First-principles data

According to rev-vdW-DF2, NH2NH adsorbed on Ru(0001) precovered with 11.8 F per nm² (1.02 nm² cell) has a net Bader charge on the adsorbate of 0.05 e, a work function change on adsorption of -0.77 eV and a highest harmonic wavenumber of the adsorbate of 3258 cm-1.